Computed values

CsCuO [Pnma], temperature: 300 by Boltzmann equation in PET-MAD, on a structure that the potential relaxed and DFT didn't => share of the lattice thermal conductivity that is tunnelling between modes at 300 K by the Boltzmann equation in a learned potential 13.14 %, share of the heat-carrying phonons' scattering that is by four-phonon collisions at 300 K by the Boltzmann equation in a learned potential 20.3 %, free path beyond which half of the heat is carried at 300 K by the Boltzmann equation in a learned potential 2.6 nm, lattice thermal conductivity along a at 300 K by the Boltzmann equation in a learned potential 0.56 W/(m K), lattice thermal conductivity along b at 300 K by the Boltzmann equation in a learned potential 1.96 W/(m K), lattice thermal conductivity along c at 300 K by the Boltzmann equation in a learned potential 0.53 W/(m K)
ordered CaLaAgSe₁.₅S₁.₅ [Pmn2₁] by DFT-r2SCAN => density 5.29 g/cm³, energy above competing phases 45 meV/atom, cohesive energy 4.67 eV/atom
BS [P6₃/mmc], carriers: holes, per-atom: 0.1 by DFT-r2SCAN => superconducting temperature with 0.1 holes per atom in r2SCAN 2.3 K, superconducting temperature by anisotropic theory with 0.1 holes per atom in r2SCAN 2.7 K, electron-phonon coupling λ with 0.1 holes per atom in r2SCAN 0.42, logarithmic mean energy of the phonons that couple with 0.1 holes per atom in r2SCAN 41.4 meV
Ca₂CoH₆ [Fm-3m] by DFT-r2SCAN => magnetic moment 0.00 μB/atom
NaBa₂GaSe₄ [Pnma] by DFT-HSE06 => calculated band gap 3.09 eV
CsGeH₃ [P2₁/m], (001) surface plane by r²SCAN+rVV10 => ionization potential 4.30 eV
TiNb₄MoSn₂ [P-4m2] by DFT-r2SCAN => logarithmic mean energy of the phonons that couple in r2SCAN 14.2 meV, London penetration depth without defects in r2SCAN 111 nm, coherence length without defects 3 nm, spread of the superconducting gap over the Fermi surface in r2SCAN 37 %, product of λ and the phonons' mean square energy in r2SCAN 555 meV²
Y₅GeTe₄ [I4/m] by r²SCAN+rVV10 => magnetic moment 0.00 μB/atom
Fe3CoSi4 [P3], (01-12) surface by DFT-PBEsol => surface energy 2.55 J/m2
TaW2Si6 [I4/mmm], (112) surface by DFT-r2SCAN => surface energy 2.54 J/m2
BaCd2As2 [I4/mmm] by HSEsol => magnetic moment 0.00 μB/atom
Ca3NiN [Cmcm] by DFT-r2SCAN => root-mean-square Fermi velocity 4.64 10⁵ m/s, plasma frequency along a 4.63 eV, plasma frequency along b 2.27 eV, plasma frequency along c 2.30 eV
CsTi₃GeBi₄ [P6/mmm] by DFT-r2SCAN (remark: the magnetic order is undecided) => largest atomic moment 0.51 μB, magnetisation 0.08 T, size of the spin polarisation at Fermi level 39 %, lead of parallel spins over the best other order 0.0 meV per magnetic atom
Cd₂SnTe₃ [R3m] by DFT-r2SCAN => magnetic moment 0.00 μB/atom
Be₃As₂ [Ia-3] by DFT-r2SCAN => formation energy -0.14 eV/atom
Y₄CdMo₃O₁₆ [P2/c] by DFT-r2SCAN => formation energy -2.88 eV/atom
Ca₃MgB₈O₁₆ [P2₁] by DFT-r2SCAN => density 3.33 g/cm³, energy above competing phases 42 meV/atom, cohesive energy 6.53 eV/atom
Y2Sc2Te3Se2S2 [P-1] by DFT-r2SCAN => volume 27.4 Å³/atom
spinel MgRh₂O₄ [Fd-3m], (311) surface plane by DFT-r2SCAN => surface energy 1.94 J/m2
Li₂MnF₄ [P4₁22] by r²SCAN+U => bulk modulus 60 GPa
RbLi₂I₂Br [Imm2] by r²SCAN, at 0 K, by one route => spontaneous polarisation 23.4 μC/cm²
AuAlTe2 [I-42d], temperature: 300 by Boltzmann equation in PBEsol => mean lattice thermal conductivity at 300 K by the Boltzmann equation in PBEsol 0.58 W/(m K), lattice thermal conductivity in its worst direction at 300 K by the Boltzmann equation in PBEsol 0.55 W/(m K), ratio of the best direction's lattice thermal conductivity to the worst's at 300 K by the Boltzmann equation in PBEsol 1.06, mean width of the phonons, as a share of their frequency, at 300 K by the Boltzmann equation in PBEsol 6.59 %, share of the lattice thermal conductivity that is tunnelling between modes at 300 K by the Boltzmann equation in PBEsol 15.57 %
Ta2W2B [Cmcm] by DFT-r2SCAN => volume 14.4 Å³/atom
ZrTa2C3 [Immm] by DFT-r2SCAN => density 11.61 g/cm³, energy above competing phases 10 meV/atom, cohesive energy 8.20 eV/atom, states at Fermi level 0.27 per eV per atom
MgSnP₂ [I-42d] by DFT-HSE06 => lattice thermal conductivity along a at 300 K by the Boltzmann equation in HSE06 19.15 W/(m K), lattice thermal conductivity along b at 300 K by the Boltzmann equation in HSE06 19.15 W/(m K), lattice thermal conductivity along c at 300 K by the Boltzmann equation in HSE06 22.43 W/(m K), free path beyond which half of the heat is carried at 300 K by the Boltzmann equation in HSE06 263.2 nm, mean lattice thermal conductivity with one isotope of each element at 300 K by the Boltzmann equation in HSE06 21.48 W/(m K), share of the heat-carrying phonons' scattering that is by four-phonon collisions at 300 K by the Boltzmann equation in HSE06 7.6 %
K₂ZnGeS₄ [C2/c] by DFT-HSE06 => magnetic moment 0.00 μB/atom
Rb₃LiAg₂Si₃Te₉ [P2₁3], temperature: 300 by Boltzmann equation in PET-MAD, on a structure that the potential relaxed and DFT didn't => mean width of the phonons, as a share of their frequency, at 300 K by the Boltzmann equation in a learned potential 8.67 %
AlV2O4 [I41/amd] by r²SCAN+U => formation energy -2.77 eV/atom
AlSiSe [R-3m] by r²SCAN+rVV10 => bulk modulus 40 GPa
Tl₂CaS₂ [R-3m], (0001) surface plane by r²SCAN+rVV10 => surface energy 0.16 J/m2
Ca3Au7Sn2Ge2 [Imm2] by r²SCAN, with independent particles => film's extinction coefficient k at 248 nm 1.90, film's refractive index n at 248 nm 1.43
Cs₂NaAcF₆ [Fm-3m] by DFT-HSE06 => calculated least direct gap 8.40 eV